Calculated properties

Calculations on the etch step (*O)2(*S)SiF + H2O(g) → (*O)2SiF(OH) + *SH (H2O breaking the Si-S back bond; S in place of one of the site's O neighbours) on α-cristobalite SiO2 cut along the (101) plane and hydroxylated to 4.9 Q³ Si–OH groups per nm² (1.63 nm² cell) with RPBE//r2SCAN+rVV10 (remark: not checked against measurements) yield a reactant adsorption energy (negative if bound) of -0.30 eV, an E(product) − E(separated reactants) of 1.07 eV and a ΔE_rxn (separated reactants → product, best site found) of 0.94 eV.
Calculations on the carbon-carbon pair (C_Si–C_i) in 4H-carborundum (space group P63mc) (4H polytype, charge +2, Cs symmetry, local vibrational mode: the 4th highest of 5) with r2SCAN (remark: may lie within the host's longitudinal optical band) yield a ¹²C→¹³C isotope shift of the harmonic frequency with both defect C atoms substituted of -10.9 cm-1.
Calculations on an isolated Ca⁰–Ag⁰ atom pair (lowest electronic state found, relative to the separate atoms) with scalar-relativistic LDA (remark: not checked against measurements) yield a potential energy of interaction with the atoms 1.2 Å apart of 51.48 eV, a potential energy of interaction with the atoms 1.3 Å apart of 33.35 eV, a potential energy of interaction with the atoms 1.4 Å apart of 21.50 eV, a potential energy of interaction with the atoms 1.5 Å apart of 13.71 eV, a potential energy of interaction with the atoms 1.6 Å apart of 8.508 eV and a potential energy of interaction with the atoms 1.8 Å apart of 2.794 eV.
Calculations on a NH adlayer on the Si-terminated IrSi(011) surface (axes b < a < c) (1.57 nm² cell) with optB88-vdW//rev-vdW-DF2 (remark: not checked against measurements; the surface itself rearranges; at best metastable in rev-vdW-DF2; the thin slab's top layer has slid) yield an E_f per adsorbate at 17.8 nm⁻² (average, referenced to NH3(g) and H2(g)) of 0.72 eV.